First-principles data

| compound | system | theory | remark | result |
|---|---|---|---|---|
| gaseous Ge(allyl)Cl3⁺ | doublet, cation of: (allyl)trichlorogermane | ωB97X-D3(BJ) | - | charge on the Ge atom from Hirshfeld population analysis (HPA) 0.48 e; Hirshfeld partial charge on the allyl moiety 0.58 e; Hirshfeld atomic charge of each Cl -0.03 e; Hirshfeld atomic spin population of germanium 0.09; Hirshfeld spin population on the allyl ligand 0.83; Hirshfeld spin density on each chlorine atom 0.02 |
| gaseous GeCl2(CO)⁺ | doublet, cation of: carbonyldichlorogermanium | ωB97X-D3(BJ) | - | charge on the Ge atom from Hirshfeld population analysis (HPA) 0.58 e; Hirshfeld atomic charge of each Cl 0.04 e; total Hirshfeld charge of the carbon monoxide ligand 0.33 e; Hirshfeld atomic spin population of germanium 0.58; Hirshfeld spin density on each chlorine atom 0.17; Hirshfeld spin population of the CO ligand 0.07 |
| gaseous GeMe2(NMe2) | name: (dimethylamido)dimethylgermanium | ωB97X-D3(BJ) | - | charge on the Ge atom from Hirshfeld population analysis (HPA) 0.28 e; stockholder (Hirshfeld) charge on each methyl ligand -0.09 e; Hirshfeld charge on the NMe2 ligand -0.11 e; Hirshfeld atomic spin population of germanium 0.63; spin population (Hirshfeld) of each Me ligand 0.09; Hirshfeld spin population of the NMe2 group 0.18 |
| gaseous GeMe3(OtBu) | name: (tert-butoxy)trimethylgermane | ωB97X-D3(BJ) | - | charge on the Ge atom from Hirshfeld population analysis (HPA) 0.46 e; stockholder (Hirshfeld) charge on each methyl ligand -0.09 e; net charge on the t-BuO group from Hirshfeld population analysis -0.20 e |
| gaseous GeH | name: germylidyne radical | ωB97X-D3(BJ) | - | charge on the Ge atom from Hirshfeld population analysis (HPA) 0.11 e; charge on the H atom from Hirshfeld population analysis (HPA) -0.11 e; Hirshfeld atomic spin population of germanium 0.97; Hirshfeld atomic spin population of hydrogen 0.03 |
| gaseous GeOBr2⁺ | doublet, cation of: dibromooxogermanium | ωB97X-D3(BJ) | - | charge on the Ge atom from Hirshfeld population analysis (HPA) 0.67 e; charge on the O atom from Hirshfeld population analysis (HPA) -0.06 e; Hirshfeld atomic charge of each Br 0.20 e; Hirshfeld atomic spin population of germanium 0.03; Hirshfeld atomic spin population of oxygen 0.93; Hirshfeld spin density on each bromine atom 0.02 |
| gaseous GeH3I | name: iodogermane | ωB97X-D3(BJ) | - | charge on the Ge atom from Hirshfeld population analysis (HPA) 0.26 e; Hirshfeld atomic charge of each H -0.05 e; charge on the I atom from Hirshfeld population analysis (HPA) -0.12 e |
| gaseous GeCl4(PMe3) | name: tetrachloro(trimethylphosphine)germanium | ωB97X-D3(BJ) | - | charge on the Ge atom from Hirshfeld population analysis (HPA) 0.34 e; lowest Cl Hirshfeld atomic charge -0.21 e; highest net charge on an individual chlorine atom from Hirshfeld population analysis -0.17 e; Hirshfeld charge on the trimethylphosphine ligand 0.38 e |
| gaseous Ge(OH)(Me-amd)⁻ | doublet, rearranged, anion of: (N,N'-dimethylacetamidinato)(hydroxo)germanium | ωB97X-D3(BJ) | - | charge on the Ge atom from Hirshfeld population analysis (HPA) -0.14 e; Hirshfeld atomic spin population of germanium 0.78 |
| gaseous GeMe(OH)⁺ | doublet, cation of: hydroxo(methyl)germanium | ωB97X-D3(BJ) | - | charge on the Ge atom from Hirshfeld population analysis (HPA) 0.79 e; total Hirshfeld charge of the methyl group 0.21 e; Hirshfeld (stockholder) charge of coordinated OH 0.00 e; Hirshfeld atomic spin population of germanium 0.59; Hirshfeld spin population of the methyl group 0.29; Hirshfeld spin population on the hydroxo ligand 0.12 |
| gaseous GeCl3(NSi2H6)⁻ | doublet, anion of: trichloro(disilylamino)germane | ωB97X-D3(BJ) | - | charge on the Ge atom from Hirshfeld population analysis (HPA) 0.30 e; lowest Cl Hirshfeld atomic charge -0.29 e; highest net charge on an individual chlorine atom from Hirshfeld population analysis -0.25 e; Hirshfeld charge on the disilylamido ligand -0.45 e; Hirshfeld atomic spin population of germanium 0.45; lowest Hirshfeld spin population on a single Cl atom 0.08 |
| gaseous Ge(SiH3)⁻ | triplet, anion of: (silyl)germanium | ωB97X-D3(BJ) | - | charge on the Ge atom from Hirshfeld population analysis (HPA) -0.58 e; silyl Hirshfeld charge -0.42 e; Hirshfeld atomic spin population of germanium 1.69; net spin on the silyl (SiH₃) ligand in the Hirshfeld scheme 0.31 |
| gaseous GeI4 | name: germanium tetraiodide | ωB97X-D3(BJ) | - | charge on the Ge atom from Hirshfeld population analysis (HPA) 0.21 e; Hirshfeld atomic charge of each I -0.05 e |
| gaseous GeMe2(vinyl) | name: dimethyl(vinyl)germanium | ωB97X-D3(BJ) | - | charge on the Ge atom from Hirshfeld population analysis (HPA) 0.28 e; stockholder (Hirshfeld) charge on each methyl ligand -0.08 e; Hirshfeld charge on the vinyl group -0.11 e; Hirshfeld atomic spin population of germanium 0.71; spin population (Hirshfeld) of each Me ligand 0.08; Hirshfeld-integrated spin density ρs on the ethenyl group 0.12 |
| gaseous GeF2Cl2 | name: dichlorodifluorogermane | ωB97X-D3(BJ) | - | charge on the Ge atom from Hirshfeld population analysis (HPA) 0.58 e; Hirshfeld atomic charge of each F -0.21 e; Hirshfeld atomic charge of each Cl -0.08 e |
| gaseous GeCl2I2 | name: dichlorodiiodogermane | ωB97X-D3(BJ) | - | charge on the Ge atom from Hirshfeld population analysis (HPA) 0.31 e; Hirshfeld atomic charge of each Cl -0.12 e; Hirshfeld atomic charge of each I -0.03 e |
| gaseous GeCl2(OiPr)⁺ | singlet, cation of: dichloro(isopropoxo)germanium | ωB97X-D3(BJ) | the ion is at best metastable | charge on the Ge atom from Hirshfeld population analysis (HPA) 0.73 e; lowest Cl Hirshfeld atomic charge 0.07 e; highest net charge on an individual chlorine atom from Hirshfeld population analysis 0.08 e; OiPr Hirshfeld charge 0.12 e |
| gaseous GeClBr2 | name: dibromochlorogermyl radical | ωB97X-D3(BJ) | - | charge on the Ge atom from Hirshfeld population analysis (HPA) 0.33 e; charge on the Cl atom from Hirshfeld population analysis (HPA) -0.13 e; Hirshfeld atomic charge of each Br -0.10 e; Hirshfeld atomic spin population of germanium 0.55; Hirshfeld atomic spin population of chlorine 0.12; Hirshfeld spin density on each bromine atom 0.16 |
| gaseous Ge(SH)3 | name: tris(sulfanyl)germanium | ωB97X-D3(BJ) | - | charge on the Ge atom from Hirshfeld population analysis (HPA) 0.22 e; Hirshfeld charge q(SH) of each sulfanyl ligand -0.07 e; Hirshfeld atomic spin population of germanium 0.54; Hirshfeld spin population on each sulfanyl ligand 0.15 |
| gaseous GeH3(tBu) | name: (tert-butyl)germane | ωB97X-D3(BJ) | - | charge on the Ge atom from Hirshfeld population analysis (HPA) 0.26 e; q_Hirshfeld of each terminal H on the central Ge -0.07 e; Hirshfeld charge on the tert-butyl group -0.05 e |
| gaseous GeMe3(OH)⁺ | doublet, cation of: hydroxytrimethylgermane | ωB97X-D3(BJ) | - | charge on the Ge atom from Hirshfeld population analysis (HPA) 0.60 e; least positive q_Hirshfeld on one Me ligand 0.09 e; max. Hirshfeld charge on one Me ligand 0.30 e; Hirshfeld (stockholder) charge of coordinated OH -0.07 e; Hirshfeld atomic spin population of germanium 0.14; lowest net spin Nα − Nβ on one Me ligand (Hirshfeld partitioning) 0.05 |
| gaseous GeF2(NH2)⁺ | singlet, cation of: amidodifluorogermanium | ωB97X-D3(BJ) | - | charge on the Ge atom from Hirshfeld population analysis (HPA) 1.01 e; Hirshfeld atomic charge of each F -0.11 e; Hirshfeld partial charge on the amido ligand 0.20 e |
| gaseous GeO(OH)2 | name: dihydroxooxogermanium | ωB97X-D3(BJ) | - | charge on the Ge atom from Hirshfeld population analysis (HPA) 0.68 e; Hirshfeld (stockholder) charge of the terminal O directly attached to the central Ge -0.47 e; Hirshfeld charge on each OH ligand -0.11 e |
| gaseous GeCl3(NMe2) | name: trichloro(dimethylamino)germane | ωB97X-D3(BJ) | - | charge on the Ge atom from Hirshfeld population analysis (HPA) 0.45 e; lowest Cl Hirshfeld atomic charge -0.15 e; highest net charge on an individual chlorine atom from Hirshfeld population analysis -0.12 e; Hirshfeld charge on the NMe2 ligand -0.06 e |
| gaseous GeCl3(NiPr2)⁺ | doublet, cation of: trichloro(diisopropylamino)germane | ωB97X-D3(BJ) | - | charge on the Ge atom from Hirshfeld population analysis (HPA) 0.49 e; Hirshfeld atomic charge of each Cl -0.04 e; Hirshfeld charge on the diisopropylamido ligand 0.59 e; Hirshfeld atomic spin population of germanium 0.03; Hirshfeld spin density on each chlorine atom 0.01; Hirshfeld spin population on the diisopropylamido ligand 0.95 |
| gaseous GeMe2Br | name: bromodimethylgermanium | ωB97X-D3(BJ) | - | charge on the Ge atom from Hirshfeld population analysis (HPA) 0.30 e; stockholder (Hirshfeld) charge on each methyl ligand -0.06 e; charge on the Br atom from Hirshfeld population analysis (HPA) -0.18 e; Hirshfeld atomic spin population of germanium 0.68; spin population (Hirshfeld) of each Me ligand 0.11; Hirshfeld atomic spin population of bromine 0.11 |
| gaseous GeH(SiH3)⁺ | doublet, rearranged, cation of: hydrido(silyl)germanium | ωB97X-D3(BJ) | - | charge on the Ge atom from Hirshfeld population analysis (HPA) 0.54 e; Hirshfeld atomic spin population of germanium 0.88 |
| gaseous GeH(OMe) | name: hydrido(methoxo)germanium | ωB97X-D3(BJ) | - | charge on the Ge atom from Hirshfeld population analysis (HPA) 0.30 e; Hirshfeld (stockholder) charge of the terminal H directly attached to the central Ge -0.12 e; Hirshfeld (stockholder) charge of coordinated methoxide -0.19 e |
| gaseous GeCl(NH2)2⁺ | singlet, cation of: diamidochlorogermanium | ωB97X-D3(BJ) | - | charge on the Ge atom from Hirshfeld population analysis (HPA) 0.74 e; charge on the Cl atom from Hirshfeld population analysis (HPA) 0.04 e; partial charge carried by each NH₂ moiety in the Hirshfeld scheme 0.11 e |
| gaseous GeCl3⁺ | singlet, cation of: trichlorogermyl radical | ωB97X-D3(BJ) | - | charge on the Ge atom from Hirshfeld population analysis (HPA) 0.68 e; Hirshfeld atomic charge of each Cl 0.10 e |
| gaseous Ge(O)Me | name: methyloxogermanium | ωB97X-D3(BJ) | - | charge on the Ge atom from Hirshfeld population analysis (HPA) 0.41 e; charge on the O atom from Hirshfeld population analysis (HPA) -0.41 e; total Hirshfeld charge of the methyl group 0.00 e; Hirshfeld atomic spin population of germanium 0.44; Hirshfeld atomic spin population of oxygen 0.33; Hirshfeld spin population of the methyl group 0.23 |
| gaseous GeEt2 | name: diethylgermanium | ωB97X-D3(BJ) | - | charge on the Ge atom from Hirshfeld population analysis (HPA) 0.24 e; Hirshfeld charge per ethyl ligand -0.12 e |